Calculated properties

- MgO (Fm-3m), B on Mg's site next to Sc on Mg's site, charge +2, Cs symmetry: HSE06 at r2SCAN's lattice average distance between the defect B atom and 3 neighboring O atoms 1.401 Å